DFT results

- RbTlMnF₅ (rubidium thallium manganese fluoride) [Pmmm]: r2SCAN+U magnetic moment per atom 0.00 μB/atom
- ZrOsB [P-62m]: DFT (r2SCAN) magnetic moment per atom 0.00 μB/atom
- LaAu2Bi [P63/mmc]: DFT (r2SCAN) magnetic moment per atom 0.00 μB/atom
- Ag2PS3 [C2/m]: r2SCANh magnetic moment per atom 0.00 μB/atom
- TiO(IO₃)₂ [Cmc2₁]: r2SCAN+rVV10 magnetic moment per atom 0.00 μB/atom
- Cs₂PdP₂ (cesium palladium phosphide) [Cmcm]: r2SCAN+rVV10 magnetic moment per atom 0.00 μB/atom
- LiCr2F6 [C2/c]: r2SCAN+U magnetic moment per atom 0.78 μB/atom
- UIr₂Zn₃ intermetallic [P6/mmm]: DFT (PBE) magnetic moment per atom 0.30 μB/atom
- LiOH [Ama2]: hybrid DFT (HSE06) magnetic moment per atom 0.00 μB/atom
- RbCeSe₄ (rubidium cerium selenide) [P4/nbm]: DFT (r2SCAN) magnetic moment per atom 0.17 μB/atom
- Ba₃Zn₂As₄ (barium zinc arsenide) [C2/m]: DFT (r2SCAN) magnetic moment per atom 0.00 μB/atom
- Sr₂CuTaO₆ (strontium copper tantalum oxide) [C2/m]: hybrid DFT (HSE06) magnetic moment per atom 0.00 μB/atom